DFT results

rock-salt TiN [Fm-3m, #225], oxygen at the nitrogen position, on 1 of 16 sublattice sites by GGA-PBE (remark: doubtful) => ΔE_sub -1.72 eV
ordered Ga0.5Al0.5N [Pmc21, #26], zinc at the aluminum position, on 1 of 8 sublattice sites by PBE+D3 (remark: doubtful: it includes the strain energy of another functional's geometry) => ΔE_sub 4.14 eV